{"formula": "rhombohedral MgTeCl6", "sg": "R3, No. 146", "case": "gap: G0W0, wavelength: 226, thickness: 500", "xc": "G0W0@r²SCAN", "calculated band gap by G0W0 to which the spectrum is moved [eV]": 4.96}
{"formula": "monoclinic Na2MgGeS4", "sg": "Pc, No. 7", "xc": "r²SCAN", "electronic permittivity by r2SCAN": 4.25}
{"formula": "hexagonal BaPt3B2", "sg": "P6/mmm, No. 191", "xc": "PBE", "density [g/cm³]": 13.44, "energy above competing phases [meV/atom]": 186, "cohesive energy [eV/atom]": 5.54, "states at Fermi level [per eV per atom]": 0.39}
{"formula": "tetragonal Cs2PdI2Br4", "sg": "I4/mmm, No. 139", "xc": "r²SCAN+rVV10", "density-of-states mass of the electrons [mₑ]": 0.506, "electron mass in the lightest direction [mₑ]": 0.069, "electron mass in the heaviest direction [mₑ]": 1.62, "electrons' distance to the next band at their edge [eV]": 0.84, "density-of-states mass of the holes [mₑ]": 4.23, "hole mass in the lightest direction [mₑ]": 1.077}
{"formula": "cubic YPt2In", "sg": "Fm-3m, No. 225", "xc": "PBEsol", "density [g/cm³]": 13.07, "states at Fermi level [per eV per atom]": 0.44}
{"formula": "SrZrN2", "sg": "P4/mmm", "xc": "r²SCAN", "volume [Å³ per atom]": 16.9}
{"formula": "double perovskite Ba2LuNbO6", "xc": "HSE06", "calculated band gap [eV]": 4.59}
{"formula": "monoclinic LiSi2P5", "sg": "C2/m, No. 12", "case": "temperature: 300", "xc": "r²SCAN+rVV10", "share of the heat-carrying phonons' scattering that is by four-phonon collisions at 300 K by the Boltzmann equation in r2SCAN [%]": 10, "free path beyond which half of the heat is carried at 300 K by the Boltzmann equation in r2SCAN [nm]": 79.6}